Crystal; Symmetry; System; Functional; Result
orthorhombic MnCoZn2; Pmmm, #47; -; DFT-PBEsol; net magnetic moment 1.1 μB/atom
cubic MgRhSb; F-43m, #216; -; PET-OMat-S (machine-learned potential); lowest optical phonon at the zone centre (negative if imaginary) 161.9 cm⁻¹
monoclinic YSc2InN; P2/m, #10; Ti_{Sc} defect, 1 in 12; DFT-r2SCAN; substitution energy 0.9 eV
V2Co3NiSi6; R3m; neutral Si vacancy (site 3 of 6), 36-atom cell; DFT-HSE06; density of states within about 0.4 eV of the Fermi level 0.312 states/eV per atom